Computed values

At the LAK on r2SCAN geometries level, an O atom (bonded to 1 In and 2 Ga; to 2 In and 2 Ga without the defect; 1.74 Å from the defect) at interstitial H (charge -1; as a hydroxyl; nearest metals In at 2.4 Å, Ga at 2.4 Å, In at 2.6 Å, In at 2.6 Å and In at 3.1 Å) in amorphous In-Ga mixed oxide with a molar In-to-Ga ratio of 2:1 (remark: such values missed their lab check; a learned potential made the glass; metals trap two of the electrons, and in HSE06 such forms are almost never as stable as charge +1; includes a lasting rearrangement of the glass) shows a ¹⁷O NMR quadrupolar coupling parameter C_Q of 3.06 MHz.

At the r2SCAN molecular dynamics level, one impact of a neutral 25 eV Xe atom on CH3-functionalized amorphous SiO2 (4.1 Si-CH3 per nm²) (incident along the normal, on a line that passes 0.98 Å from H 1.2 Å above the top and 1.54 Å from H 1.4 Å above the top, slab temperature 0 K, depth below the host's uppermost atom (above it counts as negative)) (remark: the total energy wasn't well conserved; one trajectory, not a mean; a learned potential made the glass) shows a kinetic energy of the impinging particle at a simulation time of 1.3 fs of 25.01 eV, a kinetic energy of the impinging particle at a simulation time of 11.8 fs of 24.79 eV, a kinetic energy of the impinging particle at a simulation time of 22.3 fs of 23.64 eV, a kinetic energy of the impinging particle at a simulation time of 34.3 fs of 20.16 eV, a kinetic energy of the impinging particle at a simulation time of 46.3 fs of 15.64 eV and a kinetic energy of the impinging particle at a simulation time of 61.3 fs of 11.65 eV.

According to rev-vdW-DF2, an ordered monolayer of the carboxylic acid C3H6O2 (R-COOH → RCOO* + ½ H2, R = ethyl) on bare Al(111) (remark: this kind of calculation missed its lab check) has a surface coverage that minimizes the energy per molecule (out of 3.63, 4.15 and 4.84) of 4.84 molecules/nm².

According to r2SCAN meta-GGA, B on Ge's site next to interstitial O in zinc-blende SiGe in F-43m (an ordered alloy, charge -1, Cs symmetry, local vibrational mode: the 2nd highest of 11) has a ν_harm(¹⁸O) − ν_harm(¹⁶O) for isotopic substitution of the defect O of -2.5 1/cm, an isotopic shift Δν in the harmonic approximation (¹⁰B relative to ¹¹B at the B atom of the defect) of 21.7 1/cm and a ²⁸Si→³⁰Si isotope shift of the harmonic frequency for one Si atom 1.59 Å from the defect's O of -8.7 1/cm.

According to LAK on r2SCAN geometries, an O atom (bonded to 1 In and 2 Zn; to 2 In and 2 Zn without the defect; 3.29 Å from the defect) at interstitial H (charge -1; as a hydroxyl; nearest metals Zn at 2.4 Å, Ga at 2.6 Å, Zn at 2.6 Å, Ga at 2.7 Å and Zn at 2.8 Å) in amorphous InGaZnO_x (In/Ga/Zn molar ratio 1/1/4) (remark: such values missed their lab check; a learned potential made the glass; the structure isn't a minimum in HSE06; it may ionize in a larger cell; metals trap two of the electrons, and in HSE06 such forms are almost never as stable as charge +1; includes a lasting rearrangement of the glass) has a ¹⁷O NMR quadrupolar coupling parameter C_Q of 2.99 MHz.

At the RPBE on r2SCAN geometries level, a Re substitutional on Nb (Re_Nb) in tetragonal Nb4N3 in I4/mmm (most stable of the symmetry-inequivalent sites) (remark: not checked against measurements) shows a dissolution energy of Re with elemental bulk Re and Nb as reference states of 2.09 eV.

At the harmonic transition-state theory on r2SCAN+rVV10//rev-vdW-DF2 level, the reaction Ru(CH2CHCHCH2)(PhEt)* → Ru(CH2CHCHCH)(PhEt)* + H* on Ru(10-15) precovered with 11.8 H per nm² (1.69 nm² cell, PhEt: ethylbenzene) (remark: the same calculation in rev-vdW-DF2 missed its lab check on clean surfaces' barriers; an adsorbate's ring lies on the surface, and has nearly left its metal; the barrier may be too low, as DFT didn't follow the whole path; may be too fast, as any rise to the separated fragments isn't counted) shows a log₁₀ of the forward rate constant kf (s⁻¹) at 200 °C of 6.8, a log₁₀ of the forward rate constant kf (s⁻¹) at 300 °C of 7.9 and a log₁₀ of the forward rate constant kf (s⁻¹) at 400 °C of 8.7.

At the r2SCAN+rVV10 level, Sb on S's site in free-standing monolayer 1T-PtS2 (remark: not checked against measurements) shows an E_f (q = 0) vs. solid Sb and α-S of 1.36 eV.

According to GGA-PBEsol, a 4-atom Sb cluster on Ir(111) (lowest form found, unreacted with the surface) (remark: the same calculation in r2SCAN+rVV10 missed its lab check) has an energy gain per atom on clustering of isolated adatoms (positive if clustering is favorable) of -0.12 eV, a detachment energy of one atom to an isolated adatom of -0.25 eV, a per-atom atomisation energy of the adsorbed cluster into gas-phase atoms, leaving the clean slab of 4.85 eV and a dissociation energy into adsorbed 2-atom and 2-atom clusters of -0.35 eV.

According to HSE06 hybrid DFT, a pair made of a Ca substitutional on Ga and interstitial H (Ca_Ga–H_i) in β-Ga2O3 (charge +1, spin 1/2, on the Ga site with 6 O at a mean 2.00 Å, about C1 symmetry, nucleus: O with 2 Ga at 1.90 to 2.07 Å and 1 Ca at 2.31 Å, with the most spin) has an oxygen-17 hyperfine interaction tensor eigenvalue closest to zero of 68.3 MHz, a ¹⁷O A-tensor eigenvalue of intermediate magnitude of 71.3 MHz, a largest-magnitude principal value of the ¹⁷O hyperfine tensor of -307 MHz and a core contribution to the ¹⁷O Fermi contact term of 107 MHz.

According to optB86b-vdW on r2SCAN geometries, Ca migration by the vacancy mechanism in IrO2 in P42/mnm (on Ir's site, paired with a vacancy of Ir) (remark: the same calculation in r2SCAN missed its lab check; a structure wasn't relaxed in its final electronic state) has an activation energy of diffusion at a fixed vacancy concentration of 4.36 eV.

At the r2SCAN on HSE06 geometries level, Au on Si's site next to interstitial Cr in diamond cubic Si in Fd-3m (charge 0, spin 3/2, about C3v symmetry, nucleus: Si with 3 Si at 2.35 to 2.36 Å, 1 Au at 2.50 Å and 1 Cr at 2.69 Å, 2.69 Å from the atom with the most spin, mean of 3 alike) (remark: may be spin-contaminated; sensitive to the k-mesh; the isotropic part lacks core polarization) shows a ²⁹Si isotropic hyperfine coupling constant of 40.6 MHz and an axial component b of the ²⁹Si hyperfine tensor (A∥ = a + 2b) of 6.21 MHz.

According to RPBE//r2SCAN+rVV10, the reaction MoO2Cl2 → MoO2Cl* + Cl* (dissociative adsorption) on clean (111) surface of Pt (periodic surface cell, 1.07 nm²) (remark: r2SCAN+rVV10 missed its lab check on barriers; a higher saddle may lie on the way; a lower path may exist; its electronic state is in doubt; the saddle covers only a later part of the step; the saddle covers only part of the step; the saddle may be that of another motion) has a reverse barrier height Eb,rev of 0.00 eV.

At the rev-vdW-DF2 level, an ordered monolayer of the phosphonic acid C2H7O3P (R-PO(OH)2 → RPO3H* + H*, R = ethyl, H* on a surface anion) on unmodified AlN (10-10) surface (molecular coverage 2.59 nm⁻², 2 per periodic cell) (remark: not checked against measurements; protons moved, so the layer isn't quite the equation's product) shows a monolayer formation energy per molecule from the uncoated substrate and the vapor (negative values favorable) of -6.57 eV and a grafting energy per unit area from the vapour onto the ungrafted surface (negative = favourable) of -17.0 eV/nm².

At the r2SCAN on HSE06 geometries level, a Tc-for-Hf substitution in monoclinic hafnium dioxide in No. 14 (charge -1, spin 1, about C1 symmetry, nucleus: Tc with 6 O at 2.00 to 2.23 Å, part of the defect and with the most spin) (remark: transition-metal guests' couplings missed their lab check; the orbital term is left out, and may be large) shows an A_iso(⁹⁹Tc) of -358 MHz and a ⁹⁹Tc dipolar hyperfine constant b (A∥ = a + 2b) of 69.9 MHz.

According to ωB97M-V//ωB97X-D3(BJ), the gas-phase dissociation Mn(EtCp)(OH) → Mn(OH) + EtCp (remark: not checked against measurements) has a ΔE_diss(0 K) of 3.28 eV.

According to r2SCAN-D4//ωB97X-D3(BJ), the gas-phase addition reaction of RuOF4 with HF giving Ru(OH)F5 (remark: not checked against measurements; spin-contaminated) has an activation enthalpy ΔH‡ at 298 K for the singlet pathway from isolated reactants of 105.2 kJ/mol.

At the binary-encounter-Bethe (BEB) theory on G0W0 levels//ωB97X-D3(BJ) level, gaseous Fe(CO)3(NH3) (name: amminetricarbonyliron) (remark: not checked against measurements) shows an electron-impact ionisation rate coefficient for Maxwellian electrons at kT = 2 eV of 9.4e-16 m³/s, an electron-impact ionisation rate coefficient for Maxwellian electrons at kT = 3 eV of 4.9e-15 m³/s, an electron-impact ionisation rate coefficient for Maxwellian electrons at kT = 5 eV of 2.4e-14 m³/s and an electron-impact ionisation rate coefficient for Maxwellian electrons at kT = 10 eV of 1.1e-13 m³/s.

According to PBEsol ΔSCF on r2SCAN geometries, a pair made of an Al substitutional on B and N on the B site (Al_B–N_B) in h-BN (at the measured lattice, charge 0, atom: N with 2 B at 1.40 to 1.41 Å and 1 Al at 1.75 Å, 1.7 Å from the defect) (remark: such values missed their lab check) has a N 1s core-level binding energy shift from the defect-free crystal of -1.23 eV.

At the HSE06 hybrid DFT level, V_O+F near the SiO2/Si0.75Ge0.25(110) interface, with the Si0.75Ge0.25 strained to Si (at a depth of 0.3 Å in amorphous SiO2 from interface 1) (remark: one site in one model; a metastable level; this method missed its lab check) shows a +1/0 CTL relative to the Si0.75Ge0.25 VBM of 0.68 eV and a 0/-1 CTL relative to the Si0.75Ge0.25 VBM of 0.62 eV.

At the HISS level, In-on-Hf substitutional defect near the amorphous HfO2/amorphous InGa3Zn2O8 heterointerface (2.2 Å from interface 2 into the amorphous HfO2 layer, 6 O neighbours, Fermi level at the valence-band maximum of amorphous InGa3Zn2O8, elemental references tetragonal In and hcp Hf) (remark: one site in one model; a hybrid's energy for a metal is a doubtful reference; not checked against measurements) shows an E_f (q = +1) of 6.08 eV, an E_f (q = 0) of 8.03 eV and an E_f (q = -1) of 9.45 eV.

At the r2SCAN-D4//ωB97X-D3(BJ) level, an intermediate of the gas-phase ligand exchange PtH2(MeCp)(CH3) + AlH3 → PtH3(MeCp) + AlH2(CH3) (spin multiplicity 1, containing both the breaking and the forming bonds) (remark: not checked against measurements) shows a relative enthalpy ΔH at 298 K (isolated reactants taken as zero) of -52.0 kJ/mol.

According to optB88-vdW//rev-vdW-DF2, CH2CH* dissociation to CH2C* + H* on the Ti5Si3(0001) surface exposing both Si and Ti (remark: the same calculation in rev-vdW-DF2 missed its lab check; the program warned about an electronic state) has an ETS − EIS, with the adsorbed reactant as initial state of 0.76 eV.

At the GGA-PBEsol level, cluster of 2 Mg atoms on Mo(110) (lowest-lying isomer found, unreacted with the support) (remark: the same calculation in r2SCAN+rVV10 missed its lab check) shows an energy gain per atom on clustering of isolated adatoms (positive if clustering is favorable) of 0.04 eV, a detachment energy of one atom to an isolated adatom of 0.08 eV, an excess energy per atom relative to the bulk metal of -0.54 eV and a per-atom atomisation energy of the adsorbed cluster into gas-phase atoms, leaving the clean slab of 2.26 eV.